Computed values

- the reaction Mo((CH3)3CN)2(N(CH3)2)2* + O* → Mo(CH3C(CH2)(CH3)N)((CH3)3CN)(N(CH3)2)2* + OH* on Mo(321): rev-vdW-DF2 (remark: this method missed its lab check) activation barrier from the separately adsorbed reactants 1.76 eV
- cyclo[C(CHC)CH(O)CCHCHCH]* + O* → cyclo[C(CHC)CCHCHCCH(O)]* + OH* on Ru(101̄5): optB88-vdW//rev-vdW-DF2 (remark: the same calculation in rev-vdW-DF2 missed its lab check) activation barrier from the separately adsorbed reactants 1.79 eV
- surface reaction CH₂CHCHCH(ads) + O(ads) → CH₂CHCHC(ads) + OH(ads) on Rh(111): rev-vdW-DF2 (remark: this method missed its lab check) activation barrier from the separately adsorbed reactants 1.29 eV
- reaction of adsorbed Al(C₂H₅)₃Cl with adsorbed Ti(CH₃)Cl₂ to give adsorbed Al(C₂H₅)₂Cl and adsorbed Ti(C₂H₅)(CH₃)Cl₂ on Al-terminated γ-TiAl(110): r2SCAN+rVV10//rev-vdW-DF2 (remark: the same calculation in rev-vdW-DF2 missed its lab check; the energy of spin polarization is rev-vdW-DF2's; the slab's lower magnetic state isn't used) activation barrier from the separately adsorbed reactants 0.23 eV